Simulation summary

Calculations on CuPd4Sc3 (space group R-3m) with r2SCAN yield a worst-axis resistivity scaling figure of merit ρ0 × λ of 10.9 ×10⁻¹⁶ Ω m².
Calculations on α-rubidium azide with r2SCAN yield an effective mass of holes in the a–b plane of 1.7 mₑ and a m*h,∥c of 19 mₑ.
Calculations on ordered Cs0.5Rb0.25K0.25F (space group P2/m) with r2SCAN yield a b-axis electron effective mass of 0.44 mₑ, an effective mass of electrons along the crystallographic a axis of 0.45 mₑ and an electron effective mass perpendicular to the ab plane of 0.50 mₑ.
With r2SCAN, we obtain for In3Ir2Ti3 (space group P-62m) a dip position in the reflection spectrum of 460 nm and a reflectivity at the dip of 50 %.
Calculations on MgNbNi4 (space group F-43m) with r2SCAN yield a real permittivity ε′ at 633 nm of 1.8 and an ε2 at 633 nm of 21.
With r2SCAN, we obtain for NbTi4Zn3 (space group Pmmm) a second-order elastic constant C11 of 185 GPa, a second-order elastic constant C12 of 99.2 GPa, a second-order elastic constant C13 of 77.9 GPa, a second-order elastic constant C22 of 154 GPa, a second-order elastic constant C23 of 114 GPa and a second-order elastic constant C33 of 164 GPa.
Calculations on Ca2MgRh4Ge3 (space group P-4m2) with r2SCAN yield a Bader partial charge averaged over Ca sites of 1.43 e, a Bader partial charge averaged over Mg sites of 1.54 e, a Bader partial charge averaged over Rh sites of -1.04 e and a Bader partial charge averaged over Ge sites of -0.08 e.
With r²SCAN+rVV10, we obtain for LaPtSb (space group P63mc) a CIE L* of 72, a CIELAB a* of 6, a yellowness (b*) of 4 and a C* value in CIELAB color space of 7.